transition-state theory on r2SCAN+rVV10 gives Mo(C6H6)2 adsorbed on amorphous HfO2 with 6.7 OH per nm² (1.19 nm² cell) (remark: not checked against measurements; a structure isn't fully relaxed; one patch of a glass that a learned potential made) a Arrhenius activation energy of molecular desorption (250 °C) of 1.05 eV, a log10 of the prefactor of molecular desorption in s⁻¹ (250 °C) of 16.4, a log10 of the rate constant of molecular desorption in s⁻¹ (150 °C) of 3.9, a log10 of the rate constant of molecular desorption in s⁻¹ (250 °C) of 6.4, a log10 of the rate constant of molecular desorption in s⁻¹ (350 °C) of 8.0 and a log10 of the rate constant of molecular desorption in s⁻¹ (450 °C) of 9.1.
transition-state theory on rev-vdW-DF2//r2SCAN+rVV10 predicts that MoCl5 adsorbed on a full inhibitor layer of 3-hexyne (bound by hexyne → C6H9* + ½ H2; 3.2 per nm²) on bare Ru(0001) (1.57 nm² cell) (remark: not checked against measurements; each molecule is taken to wait as the bound ion; the adsorbed precursor is ionized, so this holds only at about one per cell; with estimated vibrations) has a Arrhenius activation energy of molecular desorption (400 °C) of 1.14 eV, a log10 of the rate constant of molecular desorption in s⁻¹ (250 °C) of 5.8, a log10 of the rate constant of molecular desorption in s⁻¹ (400 °C) of 8.3 and a log10 of the rate constant of molecular desorption in s⁻¹ (550 °C) of 9.9.
transition-state theory on rev-vdW-DF2//r2SCAN+rVV10 predicts that H2 adsorbed on β-Si3N4(0001) with 6.0 OH and 6.0 NH per nm², carrying the product of O-H* + Ru(EtCp)2 → O-Ru(EtCp)* + EtCpH (supercell area of 1.50 nm²) (remark: not checked against measurements; includes a rearrangement of the surface; the slab has a lower form) has a Arrhenius activation energy of molecular desorption (250 °C) of 0.32 eV, a log10 of the rate constant of molecular desorption in s⁻¹ (150 °C) of 11.4, a log10 of the rate constant of molecular desorption in s⁻¹ (250 °C) of 12.1, a log10 of the rate constant of molecular desorption in s⁻¹ (350 °C) of 12.6 and a log10 of the rate constant of molecular desorption in s⁻¹ (450 °C) of 12.9.
transition-state theory on HSE06-D3(BJ)//r2SCAN+rVV10 predicts that RuO4 adsorbed on OH-terminated amorphous Al2O3 (7.2 OH nm⁻²) (supercell area of 1.11 nm²) (remark: not checked against measurements; includes a surface proton's move; one patch of a glass that a learned potential made; the slab has a lower form) has a Arrhenius activation energy of molecular desorption (250 °C) of 0.79 eV, a log10 of the rate constant of molecular desorption in s⁻¹ (150 °C) of 6.5, a log10 of the rate constant of molecular desorption in s⁻¹ (250 °C) of 8.3, a log10 of the rate constant of molecular desorption in s⁻¹ (350 °C) of 9.5 and a log10 of the rate constant of molecular desorption in s⁻¹ (450 °C) of 10.4.
transition-state theory on r2SCAN+rVV10 predicts that bis(cyclopentadienyl)ruthenium adsorbed on a full inhibitor layer of (dimethylamino)trimethylsilane (bound by SiMe3(NMe2) + H* → SiC3H9* + C2H7N; 2.8 per nm²), less one molecule per cell, on amorphous SiO2 with 4.1 OH per nm² (1.45 nm² cell) (remark: not checked against measurements; one patch of a glass that a learned potential made; the slab has a lower form; with estimated vibrations) has a Arrhenius activation energy of molecular desorption (250 °C) of 0.58 eV, a log10 of the prefactor of molecular desorption in s⁻¹ (250 °C) of 16.3, a log10 of the rate constant of molecular desorption in s⁻¹ (150 °C) of 9.3, a log10 of the rate constant of molecular desorption in s⁻¹ (250 °C) of 10.7 and a log10 of the rate constant of molecular desorption in s⁻¹ (350 °C) of 11.6.
transition-state theory on rev-vdW-DF2//r2SCAN+rVV10 predicts that pentanenitrile adsorbed on pristine Mo(110) (supercell area of 1.12 nm²) (remark: this method missed its lab check on desorption) has a Arrhenius activation energy of molecular desorption (250 °C) of 3.42 eV, a log10 of the rate constant of molecular desorption in s⁻¹ (150 °C) of -22.0, a log10 of the rate constant of molecular desorption in s⁻¹ (250 °C) of -14.2, a log10 of the rate constant of molecular desorption in s⁻¹ (350 °C) of -8.9 and a log10 of the rate constant of molecular desorption in s⁻¹ (450 °C) of -5.1.
transition-state theory on optB88-vdW//r2SCAN+rVV10 gives tricarbonyl(trimethylenemethane)ruthenium adsorbed on a full inhibitor layer of acetic acid (bound by AcOH → C2H3O2* + ½ H2; 5.6 per nm²), less one molecule per cell, on bare TiN(100) (1.78 nm² cell) (remark: not checked against measurements; with estimated vibrations) a Arrhenius activation energy of molecular desorption (250 °C) of 1.13 eV, a log10 of the rate constant of molecular desorption in s⁻¹ (150 °C) of 4.0, a log10 of the rate constant of molecular desorption in s⁻¹ (250 °C) of 6.6 and a log10 of the rate constant of molecular desorption in s⁻¹ (350 °C) of 8.3.
transition-state theory on optB88-vdW//r2SCAN+rVV10 gives tetrakis(dimethylamido)hafnium adsorbed on a full inhibitor layer of methanesulfonic acid (bound by MeSO3H → CH3SO3* + ½ H2; 6.1 per nm²) on pristine W(110) (supercell area of 1.48 nm²) (remark: not checked against measurements; with estimated vibrations) a Arrhenius activation energy of molecular desorption (250 °C) of 0.85 eV, a log10 of the rate constant of molecular desorption in s⁻¹ (150 °C) of 9.0, a log10 of the rate constant of molecular desorption in s⁻¹ (250 °C) of 11.0 and a log10 of the rate constant of molecular desorption in s⁻¹ (350 °C) of 12.2.